compound	space group	system	functional	remark	result
a 3-atom Pt cluster on bare InP(110)	-	lowest form found, including any reaction with the surface	rev-vdW-DF2	the same calculation in r2SCAN+rVV10 missed its lab check; may include a change of the surface itself; an atom lies within the surface; it reacts with the surface, and a lower structure may well be missing	formation energy per metal atom (reference: bulk metal) -0.26 eV
the reaction AlH3(N(CH3)3)* → AlH3* + N(CH3)3* on Mo(110) precovered with 5.3 I per nm²	-	1.12 nm² cell	harmonic transition-state theory on optB88-vdW//rev-vdW-DF2	the same calculation in rev-vdW-DF2 missed its lab check on clean surfaces' barriers; it may split as it lands; the layer rearranges into a higher form than its reference, and a lower one may exist; no saddle, and the path may rise further; may be too fast, as any rise to the separated fragments isn't counted	log10 of the rate constant of the forward reaction in s⁻¹ at 200 °C -2.5; log10 of the rate constant of the forward reaction in s⁻¹ at 300 °C 0.5; log10 of the rate constant of the forward reaction in s⁻¹ at 400 °C 2.6
the reaction SiH3N(CH3)2* → N(CH3)2* + SiH3* on Ni/Si-terminated NiSi(111) precovered with 1.3 iPr-amd per nm²	-	1.54 nm² cell, iPr-amd: N,N'-diisopropylacetamidinate	harmonic transition-state theory on r2SCAN+rVV10//rev-vdW-DF2	the same calculation in rev-vdW-DF2 missed its lab check on clean surfaces' barriers; only an estimate, as no saddle converged; may be too fast, as any rise to the separated fragments isn't counted	decadic logarithm of the reactive sticking coefficient at 300 °C in the absence of blocking by the layer -0.3
Ir	No. 225	substitutional P on the Ir site at the 1/2⟨110⟩ 60° dislocation, Burgers vector 1/2⟨110⟩, line along ⟨110⟩, glide plane (111), one defect per 8.1 Å of line	PBEsol	-	lowest-energy site to core center distance 3.3 Å
Be-doped antipolar orthorhombic Pbca ZrO2 with 3.12% Be on the cation sites and 1.56% charge-compensating O vacancies on the O sites	-	clamped to the polar phase's (111) plane at -2% biaxial strain, in its own lowest orientation, one quasi-random Zr31BeO63 cell	LDA	not checked against measurements	energy above the polar Pca2_1 film -29.0 meV per formula unit
4H-SiC	-	Ge-vacancy pair (Ge(Si)–Vac(Si)), on the quasi-cubic site of Si and the quasi-cubic site of Si, net spin 2 μB at charge -2 and 1 μB at charge -3	HISS	the spin is unsure; the pair isn't bound at some charges; this method missed its lab check	(2−/3−) triple acceptor level above the valence band 3.04 eV; (2−/3−) triple acceptor level below the conduction band 0.64 eV
O dangling bond (backed by one Al and one H) near the interface of amorphous Al2O3 on monolayer WSe2	-	0.9 Å into the amorphous Al2O3 from interface 2, total charge 0, reaction: O-H → bare O + H on a nearby anion	HSE06+D3(BJ)	one path at one site in one model; not checked against measurements	barrier for the forward reaction 0.96 eV; barrier height for the reverse reaction 0.13 eV; energy difference between final and initial states, E_f − E_i 0.83 eV
hydroxylated α-Al2O3(0001) surface (15.3 bridging OH/nm²)	-	etch step *Al + *OH + HF(g) + HF(g) → *Al-F + HF(g) + H2O(g) (HF turning OH into H2O, with a second HF as the proton's relay), 1.37 nm² cell	r2SCAN+rVV10	the saddle covers only a later part of the step	O-Al interatomic distance at the saddle point, longer of two bonds the reaction breaks 2.24 Å; minimum possible magnitude of the TS imaginary frequency 154 cm^-1
Si	-	As-S pair (As(Si)–S(Si)), charge 0, spin 1/2, about Cs symmetry, nucleus: Si with 1 S at 2.30 Å and 3 Si at 2.33 to 2.35 Å, with the most spin, mean of 2 alike	HSE06	the cell is far too small for this state	Voronoi spin population of the atom 0.094 electrons; site-projected net spin of s character (PAW sphere) 0.004 electrons; N_p↑ − N_p↓ in the atom's PAW sphere 0.030 electrons; integrated d spin density inside the atomic PAW sphere 0.001 electrons
amorphous In-Zn-O with In:Zn = 2:1	-	O atom (bonded to 1 In and 2 Zn; 2.08 Å from the defect) at an O vacancy (charge 0; the missing O was bonded to 2 In and 1 Zn; nearest metals In at 1.5 Å, In at 1.9 Å, Zn at 2.1 Å, Zn at 3.6 Å and In at 3.6 Å)	r²SCAN	such values missed their lab check; a learned potential made the glass; includes a lasting rearrangement of the glass	C_Q(¹⁷O) 4.65 MHz; asymmetry η_Q of the quadrupole coupling tensor 0.49
gaseous BiMe3	-	name: trimethylbismuth	binary-encounter-Bethe (BEB) theory on G0W0 levels//ωB97X-D3(BJ)	this method missed its lab check	peak total electron-impact ionisation cross-section 15.4 Å²
gaseous W(N2)	-	name: (dinitrogen)tungsten	G0W0@ωB97X-D3(BJ)//ωB97X-D3(BJ)	not checked against measurements; a ground state's spin is unsure	BE of occupied level 1 (levels counted from the highest, degeneracies grouped) 6.3 eV; BE of occupied level 2 (levels counted from the highest, degeneracies grouped) 7.9 eV; BE of occupied level 3 (levels counted from the highest, degeneracies grouped) 8.2 eV; BE of occupied level 4 (levels counted from the highest, degeneracies grouped) 8.7 eV; BE of occupied level 5 (levels counted from the highest, degeneracies grouped) 16.0 eV; BE of occupied level 6 (levels counted from the highest, degeneracies grouped) 16.5 eV
GaN	-	Li-Li pair (Li(Ga)–Li(i)), charge 0, spin 1/2, about Cs symmetry, nucleus: Ga with 4 N at 1.91 to 1.97 Å and 1 Li at 2.62 Å, 1.97 Å from the atom with the most spin, mean of 2 alike	PBEsol on HSE06 geometries	-	⁶⁹Ga quadrupolar coupling constant C_Q 14.2 MHz; Voronoi spin population of the atom 0.000 electrons
amorphous In-Ga-Zn oxide (In:Ga:Zn = 1:3:6)	-	Zn atom (bonded to 3 O and 1 H; to 4 O without the defect; 1.74 Å from the defect) at an O vacancy holding one H (charge +1; as H on metal; the missing O was bonded to 1 Ga and 3 Zn; nearest metals Zn at 1.7 Å, Zn at 2.1 Å, Ga at 2.7 Å, Zn at 2.7 Å and Ga at 3.5 Å)	r²SCAN	such values missed their lab check; a learned potential made the glass	⁶⁷Zn NQCC (C_Q) -15.6 MHz; asymmetry η_Q of the quadrupole coupling tensor 0.55
bare Ru(0001)	-	band of the up-and-down vibration of H bonded to three Ru (the lower in wavenumber of 2 such; one mode per cell) at the reacting site after the step SiH2* → SiH* + H* (earlier: SiH4 dissociates at its bond to H, then the fragment gives H to the face), 1.0 nm² cell	rev-vdW-DF2	such values missed their lab check in r2SCAN+rVV10; one H had left the Si atom beforehand, which the equation doesn't show; the product may have lower forms	harmonic frequency ω 1130 cm^-1
ZnO	-	N-vacancy pair (N(O)–Vac(Zn)), net spin 1 μB at charge +2 and 2 μB at charge +1	r²SCAN	one charge is never the lowest (negative U); the same atoms are lower as another defect; it has rearranged away from the named sites; one vibration describes it poorly; such values missed their lab check	ħω_eff, charge state q = +2, along the +2/+1 configuration coordinate 55 meV; ħω_eff, charge state q = +1, along the +2/+1 configuration coordinate 25 meV
Mg-doped SiGe (F-43m, 7.3×10²⁰ cm⁻³, 3.12% of Ge sites substituted)	-	ordered alloy, periodic array of neutral dopants, at the undoped r2SCAN lattice	r²SCAN	not checked against measurements	average linear lattice strain if the cell were allowed to relax 0.260 %; ratio of linear lattice strain to dopant concentration, ε/N 3.55 Å3; calculated energy gap change attributable purely to doping-induced lattice strain 0.012 eV
abstraction reaction Ti(CH3)Cl3 + H → Ti(CH2)Cl3 + H2 in the gas phase	-	-	ωB97M-V//ωB97X-D3(BJ)	this method missed its lab check on activation energies	enthalpy barrier at 298 K with respect to the free reactants on the doublet potential energy surface 30.9 kJ/mol
hydroxylated (-111)-oriented monoclinic HfO2 surface with 2.3 × 10¹⁴ terminal and 2.3 × 10¹⁴ bridging OH per cm²	-	band of the antisymmetric Ru-C stretch of CH bonded to two C and Ru (one mode per cell) at the reacting site after the step O-H* + Ru(EtCp)(dmpd) → O-Ru(EtCp)* + Hdmpd (dmpd = 2,4-dimethylpentadienyl), 1.3 nm² cell	PBEsol	such values missed their lab check in r2SCAN+rVV10; the product may have lower forms	harmonic frequency ω 472 cm^-1
adsorbed Bi cluster of size n = 3 on an isolated MoS2 monolayer with a 1/16 fraction of S vacancies in its top S plane	-	lowest form found, unreacted with the surface	r2SCAN+rVV10	this method missed its lab check; each separated part has a vacancy of its own	E_b = [n E_adatom/slab − E_cluster/slab − (n − 1) E_slab]/n -0.88 eV; energy cost of splitting off one atom as an isolated adatom -0.67 eV
(0001)-oriented wurtzite Al0.67Sc0.33N between shorted (111)-oriented platinum electrodes	-	8 cation planes thick, ordered alloy with zigzag chains of the rarer cation, fcc Pt strained to fit the film, abrupt single-domain model, with Hf in place of all the outermost cations at its top interface, polarized away from the top interface, planes counted from the interface that the polarization points away from	r2SCAN+rVV10	not checked against measurements	DOS at the Fermi level in cation layer 7 0.013 per eV per cation; DOS at the Fermi level in cation layer 8 0.021 per eV per cation
Zr-O bond breaking by HF(aq) plus H3O⁺(aq) in ZrO2 modeled as a Zr(OH)2F-OZr(OH)3 cluster	-	3 further explicit waters, etchant at 1 mol/L, its parts already together, a path on which the metal first binds the new group	LC-ωPBE-D3(BJ)/SMD//B3LYP-D4	this method missed its lab check; includes the metal's uptake of water; the metal may hold too few waters; forms with a further bridge, which can be much lower, were left out	ΔG of the product complex vs. separated reactants (25 °C) -159.3 kJ/mol
displacement of 2 H2O from [TiO(H2O)5]²⁺(aq) by C7H6O3(aq) to form [Ti(C7H5O3)(OH)(H2O)3]²⁺(aq)	-	ligand, in any protonation state: salicylate	ωB97M-V/SMD//B3LYP-D4 with 12 explicit outer waters	not checked against measurements, and ωB97M-V/SMD's mean absolute error on binding constants is 2.5 log units	log K_eq at 25 °C 3.9; standard reaction free energy ΔG° at 25 °C -22.3 kJ/mol
Ru(0001)/w-AlN(0001)/Ru(0001) junction in short circuit	-	8 cation planes thick, hcp Ru strained to fit the film, abrupt single-domain model, with 1/3 N added for each outermost cation at its top interface, polarized toward the top interface	LDA on r2SCAN+rVV10 geometries	not checked against measurements; includes any change in the interface's reconstruction	uncorrected reaction energy for N uptake by the stoichiometric interface from N2 at 0 K -1.49 eV per N added